DFT results

## monoclinic C$_2$N$_4$O$_4$S$_3$ (No. 15)
r²SCAN+D3(BJ) results
directional harmonic mean hole mass ⟨1/m$_h$*⟩⁻¹: 3.285 m_0

## monoclinic As$_2$CaO$_8$Ti (No. 12)
PBEsol results
remark: doubtful
directional harmonic mean hole mass ⟨1/m$_h$*⟩⁻¹: 3.085 m_0

## triclinic C$_{15}$H$_{26}$O$_3$S (No. 1), 0.5 GPa
r²SCAN+D3(BJ) results
remark: doubtful: the cell isn't fully relaxed
directional harmonic mean hole mass ⟨1/m$_h$*⟩⁻¹: 4.434 m_0

## Ag2MnTeO6 (R3)
r2SCAN results
remark: doubtful
directional harmonic mean hole mass ⟨1/m$_h$*⟩⁻¹: 2.137 m_0

## Ga4AlAs5 (I-4)
SCAN results
directional harmonic mean hole mass ⟨1/m$_h$*⟩⁻¹: 0.137 m_0

## monoclinic Cs$_2$S$_3$Si (No. 12), +3% axial strain along [100] at fixed cross-section
HSE06 results
remark: doubtful
directional harmonic mean hole mass ⟨1/m$_h$*⟩⁻¹: 2.512 m_0

## C6H6S6 (P21/c), at 4.5 GPa
vdW-DF-cx results
remark: doubtful
directional harmonic mean hole mass ⟨1/m$_h$*⟩⁻¹: 3.511 m_0

## orthorhombic CaMgSe$_4$Zn$_2$ (No. 44)
GLLB-SC results
directional harmonic mean hole mass ⟨1/m$_h$*⟩⁻¹: 0.838 m_0

## ThZrTiO6 (Cm), -0.8% uniaxial strain along [100]
r²SCAN+rVV10 results
directional harmonic mean hole mass ⟨1/m$_h$*⟩⁻¹: 1.550 m_0
strain-induced change in total energy: 0.402 meV atom⁻¹
longitudinal stress in uniaxial tension (+) or compression (−): -1.172 GPa

## orthorhombic LaO$_4$Ta (No. 36)
r²SCAN+rVV10 results
remark: doubtful
directional harmonic mean hole mass ⟨1/m$_h$*⟩⁻¹: 2.538 m_0

## θ-Al2O3 (C2/m), +1.2% uniaxial strain along [100]
PBEsol results
directional harmonic mean hole mass ⟨1/m$_h$*⟩⁻¹: 4.073 m_0
strain-induced change in total energy: 0.719 meV atom⁻¹
longitudinal stress in uniaxial tension (+) or compression (−): 2.259 GPa

## monoclinic Cd$_5$S$_5$SeSn (No. 8)
PBEsol results
remark: doubtful
directional harmonic mean hole mass ⟨1/m$_h$*⟩⁻¹: 1.482 m_0

## trigonal BeCd$_2$MgTe$_4$ (No. 156), in the MgBeZn$_2$Te$_4$ lattice
PBEsol+D3(BJ) results
directional harmonic mean hole mass ⟨1/m$_h$*⟩⁻¹: 0.322 m_0

## tetragonal Cl$_5$Cs$_2$In (No. 123)
vdW-DF2 results
remark: doubtful
directional harmonic mean hole mass ⟨1/m$_h$*⟩⁻¹: 1.710 m_0

## RbKCdO2 (I4mm), +3% biaxial strain in the (001) plane
PBEsol+D3(BJ) results
directional harmonic mean hole mass ⟨1/m$_h$*⟩⁻¹: 1.931 m_0
strain-induced change in total energy: 5.646 meV atom⁻¹
mean in-plane stress σ$_∥$ (positive = tensile): 1.376 GPa

## orthorhombic Cs$_3$KO$_6$Rb$_2$ (No. 44), (001) in-plane biaxial strain of +2.4%
PBEsol results
directional harmonic mean hole mass ⟨1/m$_h$*⟩⁻¹: 2.151 m_0
strain-induced change in total energy: 3.759 meV atom⁻¹
mean in-plane stress σ$_∥$ (positive = tensile): 1.200 GPa

## 2H-LiTaSe2 (P63/mmc)
PBEsol results
directional harmonic mean hole mass ⟨1/m$_h$*⟩⁻¹: 0.736 m_0
Voigt–Reuss–Hill shear modulus: 52.81 GPa
VRH Young's modulus: 128.6 GPa
elastic stiffness c11: 170.1 GPa
elastic stiffness c12: 41.65 GPa

## GaBN2 (P-4m2)
optB88-vdW results
directional harmonic mean hole mass ⟨1/m$_h$*⟩⁻¹: 0.548 m_0
Voigt–Reuss–Hill shear modulus: 171.2 GPa
VRH Young's modulus: 415.3 GPa
elastic stiffness c11: 495.8 GPa
elastic stiffness c12: 51.30 GPa

## wurtzite ZnTe (P63mc), +2% uniaxial strain along [11-20], other dimensions held
GLLB-SC results
directional harmonic mean hole mass ⟨1/m$_h$*⟩⁻¹: 0.277 m_0
experiment: unstrained ZnTe (F-43m): hole mass = 0.6 m_e (300 K)

## AlGa3O6 (R3)
GLLB-SC results
directional harmonic mean hole mass ⟨1/m$_h$*⟩⁻¹: 1.686 m_0

## monoclinic C$_2$H$_8$N$_2$ (No. 14), 2 GPa
rVV10 results
remark: doubtful
directional harmonic mean hole mass ⟨1/m$_h$*⟩⁻¹: 1.057 m_0

## AgC2N3 (Cmcm), +1% uniaxial strain along [001]
LAK results
remark: doubtful
directional harmonic mean hole mass ⟨1/m$_h$*⟩⁻¹: 1.123 m_0

## trigonal ordered BaI$_{1.5}$Br$_{0.5}$ (No. 164)
PBEsol results
directional harmonic mean hole mass ⟨1/m$_h$*⟩⁻¹: 0.661 m_0

## monoclinic AlCdCuSe$_3$ (No. 8)
r2SCAN results
remark: doubtful
directional harmonic mean hole mass ⟨1/m$_h$*⟩⁻¹: 0.341 m_0

## BeTe (F-43m), -1.2% uniaxial strain along [110]
r2SCAN results
directional harmonic mean hole mass ⟨1/m$_h$*⟩⁻¹: 0.293 m_0
strain-induced change in total energy: 1.122 meV atom⁻¹
longitudinal stress in uniaxial tension (+) or compression (−): -1.337 GPa

## trigonal La$_3$LuO$_9$Y$_2$ (No. 156), (10-10) in-plane biaxial strain of -2.25%
SG4 results
remark: doubtful
directional harmonic mean hole mass ⟨1/m$_h$*⟩⁻¹: 3.756 m_0

## C16H10ZnN4S4 (C2), +2% biaxial strain in the (010) plane
LDA results
directional harmonic mean hole mass ⟨1/m$_h$*⟩⁻¹: 4.388 m_0

## Pb3Zn5S8 (P3m1)
r2SCAN results
remark: doubtful: the gap is so narrow that the bands may be inverted
directional harmonic mean hole mass ⟨1/m$_h$*⟩⁻¹: 0.539 m_0

## tetragonal AlCd$_2$NaTe$_4$ (No. 121)
PBEsol results
directional harmonic mean hole mass ⟨1/m$_h$*⟩⁻¹: 0.288 m_0
Voigt–Reuss–Hill shear modulus: 9.64 GPa
VRH Young's modulus: 26.39 GPa
elastic stiffness c11: 47.02 GPa
elastic stiffness c12: 29.75 GPa

## orthorhombic ordered Ge$_{0.5}$Si$_{0.5}$O$_2$ (No. 43), -1.5% [001] uniaxial strain
r2SCAN results
remark: doubtful
directional harmonic mean hole mass ⟨1/m$_h$*⟩⁻¹: 3.606 m_0

## trigonal IInSe (No. 156)
optB88-vdW results
directional harmonic mean hole mass ⟨1/m$_h$*⟩⁻¹: 0.697 m_0

## tetragonal Br$_4$Cs$_2$H$_2$S (No. 139)
HSE06 results
remark: doubtful: two programs disagree under PBEsol
directional harmonic mean hole mass ⟨1/m$_h$*⟩⁻¹: 2.971 m_0